{"compound": "reaction of F⁻(aq) with the silicon nitride model cage Si4(NH)6 that breaks the Si–N bond of SiH-NH at one corner (remaining corners terminated with H)", "system": "microsolvated by 3 extra waters, 1 mol/L etchant, associative route", "method": "ωB97M-V/SMD//B3LYP-D4", "remark": "this method missed its lab check; in ωB97M-V/SMD it lies below a neighboring minimum, so is no barrier from that side", "free energy of the third transition state (Si-N bond breaking) with respect to the isolated reactants at 25 °C [kJ/mol]": 31.1}
{"compound": "HCOOH* → HCOO* + H* on Rh(111) precovered with 6.0 Cl/nm²", "system": "periodic surface cell of 1.01 square nanometres", "method": "harmonic transition-state theory on RPBE//rev-vdW-DF2", "300 °C reverse rate constant per site at unit coverages, log10(k/s⁻¹)": 9.0}
{"compound": "(118)[1-10] STGB in C11b WSi2", "method": "DFT (PBEsol)", "remark": "not checked against measurements", "work of separation [J m⁻²]": 3.52}
{"compound": "single Nb atom on free-standing ML 1H-WS2 with one empty S column", "method": "r2SCAN+rVV10", "remark": "this method missed its lab check", "−ΔE_ads at the most stable site, relative to the free atom [eV]": 4.90, "transition-state energy relative to the isolated atom, for passage through the sheet [eV]": -0.74, "formation energy at the most stable site, referenced to bulk Nb [eV]": 1.87, "E_f of the penetration transition state (μ_Nb = bulk Nb) [eV]": 6.02, "most favourable site energy, adatom on the perfect sheet taken as zero [eV]": -2.83, "energy of the penetration transition state referenced to the adatom on the pristine sheet [eV]": 1.33}
{"compound": "the gas-phase reaction NiCl2(C2H4) → NiCl2 + C2H4", "method": "ωB97M(2)//PBE0-D3(BJ)", "remark": "this method missed its lab check", "reaction enthalpy for bond cleavage at 298 K [kJ/mol]": 65.4}
{"compound": "wurtzite gallium nitride", "space_group": "P63mc, hexagonal", "system": "Sb on the Ga site, charge state +2, free-carrier scattering neglected, defect concentration 1 × 10²⁰ cm⁻³", "method": "r2SCAN + T-matrix and Boltzmann transport", "remark": "this method missed its lab check on dopants that give free carriers; the defect's scattering is probably a little low", "average inverse phonon lifetime due to defects at 1 THz [ns⁻¹]": 0.035, "average inverse phonon lifetime due to defects at 1.5 THz [ns⁻¹]": 0.21, "average inverse phonon lifetime due to defects at 2 THz [ns⁻¹]": 0.76, "average inverse phonon lifetime due to defects at 3 THz [ns⁻¹]": 6.5, "average inverse phonon lifetime due to defects at 4 THz [ns⁻¹]": 53, "average inverse phonon lifetime due to defects at 6 THz [ns⁻¹]": 36}
{"compound": "β-Si3N4(0001) surface with OH and NH densities of 6.0 and 6.0 nm⁻², respectively", "system": "bis(acetylacetonato)dioxomolybdenum adsorbed, 1.50 nm² supercell, gas pressure 10 Pa", "method": "transition-state theory on optB88-vdW//r2SCAN+rVV10", "remark": "not checked against measurements; the slab has a lower form", "log10(equilibrium coverage) of the molecularly adsorbed species at 250 °C, as a fraction of sites and with reactions neglected": -1.4}
{"compound": "the gas-phase ion-pair formation e⁻ + ZrF(OH) → ZrF⁺ + OH⁻ + e⁻", "method": "PBE0-D3(BJ)//ωB97X-D3(BJ)", "remark": "not checked against measurements; a ground state's spin is unsure", "minimum energy thermochemically required for the reaction at 0 K [eV]": 10.59}
{"compound": "gas-phase dissociation GeH(OMe)2 → GeH(OMe) + OCH3", "method": "r2SCAN-D4//ωB97X-D3(BJ)", "remark": "not checked against measurements", "dissociation energy at 0 K [eV]": 2.16}
{"compound": "silanol-terminated SiO2 (α-cristobalite, (101) face) with 4.9 single ≡Si–OH sites per nm²", "system": "surface O atom (bonded to H and Si, and to Al of the adsorbate; donating an H bond to Cl; 0.2 Å above the adsorbate-free surface's top heavy atom; one of 2 alike) beside reacted Al2Cl6 (split into 2 × AlCl3 (on O)), coverage 0.61 × 10¹⁴ cm⁻²", "method": "HSE06 ΔSCF on r2SCAN+rVV10 geometries", "remark": "its lab check passed, but had no case like this; other products may be lower", "oxygen 1s ionisation energy referred to the adsorbate-free surface's vacuum level after calibration against a single measured line [eV]": 539.57, "XPS chemical shift of O 1s from the substrate component [eV]": 1.62}
{"compound": "cation-codoped polar orthorhombic ZrO2 containing Y (6.25% of cation sites) and Nb (6.25% of cation sites)", "system": "(001) film with εxx = εyy = -2% in the film plane, one Zr28Y2Nb2O64 SQS supercell, homogeneous reversal via space group Pbcm, O atoms traversing the cation planes", "method": "HSE06 on r2SCAN+rVV10 geometries", "remark": "not checked against measurements", "ferroelectric switching barrier [meV per formula unit]": 138.8}
{"compound": "defect complex V_O + 2 F near the heterointerface of an amorphous HfO2 film on amorphous InGaZn4O7", "system": "at a depth of 6.7 Å in amorphous InGaZn4O7 from interface 1", "method": "r2SCAN meta-GGA", "remark": "one site in one model; a lower structure may be missing; a nearby site is lower; a lower state of another sort isn't counted; not checked against measurements", "Eb (positive = bound) vs. 2 isolated interstitial F atoms 6.1 Å into a-InGaZn4O7, EF at the VBM of a-InGaZn4O7 [eV]": 1.20, "binding energy of 2 F atoms relative to separate interstitials 6.1 Å into amorphous InGaZn4O7 (positive if bound), Fermi level in the middle of the amorphous InGaZn4O7 band gap [eV]": 1.20, "binding energy (positive if bound) relative to 2 separate atoms of interstitial F 6.1 Å into the amorphous InGaZn4O7, Fermi level at the CBM of amorphous InGaZn4O7 [eV]": 1.20}